Q: What does r2SCAN+rVV10 with HSE06 band edges give for a Ca antisite on the Sn site in Ca₅Sn₂As₆ (space group Pbam) (remark: further charges may be stable)?
A: The unpaired electrons (charge 0) is 0.00, the unpaired electrons (charge -1) is 1 and the unpaired electrons (charge -2) is 0.00.